an SnS-type monolayer of SnGeSSe (Ge and S above, Sn and Se below), relaxed from a polar start; LDA (remark: not checked against measurements); calculated energy band gap: 0.8 eV
aqueous cleavage of the Si-H bond of Si(OSiH3)(SiH3)2-H (a cluster model of silicon's native oxide) by HF with H3O⁺, with 3 extra water molecules treated explicitly, 1 mol L⁻¹ preassembled etchant, via an associative pathway; r2SCAN-D4/SMD//B3LYP-D4 (remark: this method missed its lab check; the change with temperature is unreliable); log₁₀(k<sub>TST</sub>/s⁻¹) per bond (80 °C, [preassociated etchant] = 1 M): 0.8
zinc-blende ZnS (space group F-43m), Al on Zn's site next to a vacancy of Zn, in its lowest form at each charge; HSE06 (remark: not checked against measurements); defect relaxation volume in charge state -1 at E<sub>F</sub> = E<sub>VBM</sub>: -8.5 Å^3; Ω<sub>rel</sub> for q = -1 with E<sub>F</sub> at the conduction-band minimum: -18.7 Å^3; (dE_f/dε_∥)_min over orientations, (001) biaxial strain, tension positive, q = -1, E<sub>F</sub> = E<sub>VBM</sub>: 26 meV/%; maximum dE_f/dε over defect orientations for biaxial tensile strain in the (001) plane, q = -1, E<sub>F</sub> at the VBM: 36 meV/%; minimum ∂E<sub>form</sub>/∂ε over orientations, uniaxial tension along [110] with lateral relaxation, charge state -1, Fermi level at E<sub>v</sub>: 10 meV/%; strain coefficient of the formation energy (tension positive) for uniaxial loading along [110] with free lateral relaxation, most positive over orientations, charge -1, Fermi level at E<sub>V</sub>: 18 meV/%
amorphous In-Ga oxide (In:Ga = 2:1), O atom (bonded to 3 In; 3.15 Å from the defect) at interstitial H (charge -1; as a hydroxyl; nearest metals In at 2.8 Å, In at 2.8 Å, In at 3.0 Å, In at 3.0 Å and In at 3.2 Å); HSE06 on r2SCAN geometries (remark: such values missed their lab check; a learned potential made the glass; metals trap two of the electrons, and in HSE06 such forms are almost never as stable as charge +1; includes a lasting rearrangement of the glass); ¹⁷O quadrupolar coupling constant C_Q: 5.78 MHz
the reaction SiH2OC(CF3)(CHC(CF3)(O))* → hfac* + SiH2* on Rh(100), hfac: hexafluoroacetylacetonate; harmonic transition-state theory on rev-vdW-DF2 (remark: this method missed its lab check on barriers; the saddle is mainly another motion than the bond's breaking; a reactant or product has no intact minimum; further bonds break past the saddle); log₁₀ of the forward rate constant k<sub>f</sub> (s⁻¹) at 200 °C: 12.5; log₁₀ of the forward rate constant k<sub>f</sub> (s⁻¹) at 300 °C: 12.5; log₁₀ of the forward rate constant k<sub>f</sub> (s⁻¹) at 400 °C: 12.5
a-InGaZnO<sub>4</sub> model prepared by cooling at 270 K/ps, O atom (neighbours Ga at 2.01 Å (which has 5 O), In at 2.11 Å (5 O), In at 2.17 Å (6 O); 2.05 Å from the defect) at an O vacancy (charge +2; the missing O was bonded to 3 In and 1 Ga; nearest metals In at 2.0 Å, In at 2.2 Å, Ga at 2.8 Å, In at 2.8 Å and In at 3.5 Å); LAK with a full core hole on r2SCAN geometries (remark: such values missed their lab check; a learned potential made the glass; the structure isn't a minimum in HSE06; includes a lasting rearrangement of the glass); O K-edge NEXAFS onset shift referenced to the same atom without the defect: -0.71 eV; change in oxygen K-edge X-ray absorption centroid energy from that of the same atom without the defect: -0.18 eV
OH⁻-induced splitting of Si(OH)<sub>3</sub>-Ge(GeH<sub>3</sub>)<sub>3</sub> (SiGe model cluster) at its Si–Ge bond under aqueous conditions, microsolvated by 3 extra waters, 1 mol/L etchant, associative route; ωB97M-V/C-PCM//B3LYP-D4 (remark: this method missed its lab check; in ωB97M-V/SMD it lies below a neighboring minimum, so is no barrier from that side); Gibbs free energy change ΔG on going from the separated reactants to the second TS (Si–Ge scission) at 25 °C: -20.7 kJ mol⁻¹
AlOs (space group Pm-3m, no. 221), Ta substituting for Os, chemical-potential range limited by precipitation of the pure elements or by vacancies forming spontaneously, without other compounds as competing phases; RPBE on r2SCAN geometries (remark: not checked against measurements); solution energy of Ta under Os-rich conditions, relative to bulk Ta: 0.36 eV; solution energy of Ta under Al-rich conditions, relative to bulk Ta: -0.37 eV
3C-silicon carbide (space group F-43m, no. 216), I substituting for C, q = +1, n<sub>def</sub> = 1 × 10²⁰ cm⁻³, no scattering by free carriers; PBEsol (partly with r2SCAN force constants) + T-matrix and Boltzmann transport (remark: the same calculation in r2SCAN missed its lab check on dopants that give free carriers; the defect's scattering is probably a little low; may not be converged in the phonon mesh; from a small supercell, whose images affect the defect strongly); lattice thermal conductivity at room temperature with defect scattering from force-constant changes only: 242 W m-1 K-1
bare anatase TiO<sub>2</sub>(101) slab, ordered monolayer of C6H6O (R-OH → RO* + H*, R = phenyl, H* on a surface anion), packing density 2.58 molecules/nm², 1 per supercell; optB88-vdW on rev-vdW-DF2 geometries (remark: not checked against measurements); reaction energy per molecule relative to the uncoated surface and gas-phase molecules (negative = favorable): -1.45 eV
amorphous multicomponent oxide with In, Ga and Zn cations in a mole ratio of 3:2:1, Ga atom (bonded to 5 O; 3.70 Å from the defect) at an O vacancy holding one H (charge +1; as H on metal; the missing O was bonded to 2 In, 1 Ga and 1 Zn; nearest metals Ga at 1.9 Å, Zn at 2.1 Å, In at 2.3 Å, In at 2.7 Å and In at 3.2 Å); HSE06 on r2SCAN geometries (remark: such values missed their lab check; a learned potential made the glass); nuclear quadrupole coupling constant C_Q of ⁷¹Ga: 27.1 MHz
N_O + F near the interface of amorphous HfO<sub>2</sub> on amorphous In<sub>2</sub>O<sub>3</sub>, depth in a-In<sub>2</sub>O<sub>3</sub> = 5.5 Å, relative to interface 1; HSE06 (remark: one site in one model; the glass itself may hold the carrier; includes a wider rearrangement of the stack; an unsure charge correction; its depth differs with its charge; this method missed its lab check); (+6/+4) charge transition level above the VBM of amorphous In<sub>2</sub>O<sub>3</sub>: 1.84 eV